strontium yttrium oxide (130) surface (Cmcm, No. 63), SrO termination above 2 O, from the bulk band edges | HSE06 | electron affinity: 0.6 eV